First-principles data

PBEsol run on Zn2V3MnO8 (space group R-3m, #166), biaxially strained by +1.5% in the (0001) plane, cell otherwise fixed finished: density of states N(E) averaged over approximately E_F ± 0.4 eV = 0.613 states/eV per atom, spin polarization near the Fermi level = 78.07 %, max. atomic spin moment m_s = 3.890 μ_B, strain energy per atom = 4.971 meV atom⁻¹, average in-plane normal stress (+ tensile, − compressive) = 5.258 GPa
r2SCAN+D3(BJ)-ATM+SOC run on La3Pd4Hg4 (space group Immm) finished: density of states N(E) averaged over approximately E_F ± 0.4 eV = 0.521 states/eV per atom